Computed values

Task: estimate the DD-r2SCAN result for the H–O complex (H_i–O_F) in CaF2 (Fm-3m) (most favourable atomic arrangement for each defect charge) (remark: not checked against measurements).
Answer: trap level Et − Ev (+/0) 4.26 eV, linear pressure coefficient of ε(+1/0) − E_VBM -21 meV/GPa and pressure coefficient of EC − ε(+1/0) 92 meV/GPa

Q: What does DFT-r2SCAN give for Re on Hf's site in monoclinic HfO2 (P21/c) (net spin 0 μB at charge +3 and 1 μB at charge +2) (remark: this method missed its lab check)?
A: The trap level Et − Ev (3+/2+) is 0.72 eV and the trap depth Ec − Et (3+/2+) is 3.87 eV.

Q: What does r2SCAN with HSE06 band edges give for an interstitial Al atom (Al_i) in MgO (remark: a lower state may be missing; the host's gap may be too narrow)?
A: The trap level Et − Ev (2+/+) is 4.82 eV and the trap depth Ec − Et (2+/+) is 1.72 eV.

Q: What does DFT-HSE06 give for O-site S (S_O) in wurtzite BeO (remark: a charge may not be stable; the host's gap may be too narrow)?
A: The trap level Et − Ev (2+/+) is 1.51 eV, the trap depth Ec − Et (2+/+) is 8.06 eV, the trap level Et − Ev (+/0) is 1.54 eV and the trap depth Ec − Et (+/0) is 8.03 eV.

Q: What does G0W0 from r2SCAN + r2SCAN relaxation energies give for Al-site Cr (Cr_Al) in Al3YN4 (Cm) (chemically ordered alloy, 2a site, 4 N neighbors, mean bond length 1.95 Å) (remark: less sure for a partly filled d or f shell; an unsure finite-size correction; the host's gap may be too narrow; not converged with the cell's size; not checked against measurements)?
A: The trap level Et − Ev (3+/2+) is 0.45 eV.

Task: estimate the DFT-HSE06 result for P on Si's site next to interstitial H in beta-Si3N4 (P63/m) (in its lowest form at each charge) (remark: the pair may not be bound; not checked against measurements).
Answer: trap level Et − Ev (2+/0) 2.30 eV, linear pressure coefficient of ε(+2/0) − E_VBM 9 meV/GPa and pressure coefficient of EC − ε(+2/0) 4 meV/GPa

Task: estimate the r2SCAN+rVV10 result for H adatom on a freestanding 2H-MoS2 monolayer (remark: such values missed their lab check).
Answer: trap level Et − Ev (+/0) 1.03 eV, trap depth Ec − Et (+/0) 0.74 eV, (+1/0) transition level referenced to vacuum -5.13 eV, trap level Et − Ev (0/-) 1.83 eV, trap depth Ec − Et (0/-) -0.06 eV and (0/-1) transition level referenced to vacuum -4.33 eV

Task: estimate the HSE06 on r2SCAN geometries result for Mo_i in amorphous TiO2 (averaged over the lowest-energy site in each cell) (remark: not checked against measurements; a learned potential made the glass; charge or spin leaves the guest in some cells; an electronic state is unsure).
Answer: trap level Et − Ev (5+/4+) 2.84 eV and trap level Et − Ev (4+/3+) 3.07 eV

Task: estimate the DFT-HSE06 result for an interstitial Ta atom (Ta_i) in GaN (most favourable atomic arrangement for each defect charge) (remark: the same atoms are lower as another defect; not checked against measurements).
Answer: trap level Et − Ev (3+/2+) 2.20 eV, linear pressure coefficient of ε(+3/+2) − E_VBM 0 meV/GPa and pressure coefficient of EC − ε(+3/+2) 38 meV/GPa

Q: What does G0W0 from r2SCAN + r2SCAN relaxation energies give for Y-site Ta (Ta_Y) in rhombohedral YOF (remark: spin-orbit coupling matters here, and is left out; less sure for a partly filled d or f shell; the carriers may be the host's own; a charge may not be stable; the host's gap may be too narrow; not converged with the cell's size; not checked against measurements)?
A: The trap level Et − Ev (2-/3-) is 6.95 eV.

Q: What does DD-RSH-CAM give for In-site Re (Re_In) in InAs (remark: spin-orbit coupling matters here, and is left out; less sure for a partly filled d or f shell; a charge may not be stable; this method missed its lab check)?
A: The trap level Et − Ev (2+/+) is 0.11 eV and the trap depth Ec − Et (2+/+) is 0.42 eV.

Q: What does DD-RSH-CAM give for an interstitial As atom (As_i) in Al7InN8 (Cm) (alloy with an ordered atomic arrangement) (remark: a lower state may be missing; this method missed its lab check)?
A: The trap level Et − Ev (3+/+) is 2.07 eV, the trap depth Ec − Et (3+/+) is 3.16 eV, the trap level Et − Ev (+/0) is 2.60 eV and the trap depth Ec − Et (+/0) is 2.62 eV.

Task: estimate the G0W0 from r2SCAN + r2SCAN relaxation energies result for C-site Al (Al_C) in 4H-SiC (P6_3mc) (site 2b, first coordination shell 4 × Si, average site–Si distance 1.88 Å) (remark: a charge may not be stable; an unsure finite-size correction; the host's gap may be too narrow; not converged with the cell's size; not checked against measurements).
Answer: trap level Et − Ev (5+/4+) 0.12 eV

Q: What does r2SCAN+rVV10 give for the Te interstitial embedded within the layer of free-standing monolayer GaTe (remark: the carrier is lower when delocalised; the same atoms are lower as another defect; one charge is never the lowest in HSE06 (negative U); such values missed their lab check)?
A: The trap level Et − Ev (0/-) is 2.18 eV, the trap depth Ec − Et (0/-) is -0.33 eV, the (0/-1) transition level referenced to vacuum is -3.36 eV, the trap level Et − Ev (-/2-) is 1.92 eV, the trap depth Ec − Et (-/2-) is -0.07 eV and the (-1/-2) transition level referenced to vacuum is -3.62 eV.

Task: estimate the DFT-HSE06 result for the Mg–B complex (Mg_C–B_C) in cubic diamond (C) (most favourable atomic arrangement for each defect charge).
Answer: trap level Et − Ev (+/0) 1.32 eV, linear pressure coefficient of ε(+1/0) − E_VBM 1 meV/GPa and pressure coefficient of EC − ε(+1/0) 4 meV/GPa

Task: estimate the r2SCAN+rVV10 with HSE06 band edges result for W-site Cd (Cd_W) in 2H-WSe2.
Answer: trap level Et − Ev (+/0) 0.13 eV, trap depth Ec − Et (+/0) 1.37 eV, trap level Et − Ev (0/-) 0.45 eV, trap depth Ec − Et (0/-) 1.06 eV, trap level Et − Ev (-/2-) 1.16 eV and trap depth Ec − Et (-/2-) 0.34 eV